Calculated properties

rVV10 run on MgBi2Te4 [R-3m, rhombohedral] finished: volume per atom = 34 A^3/atom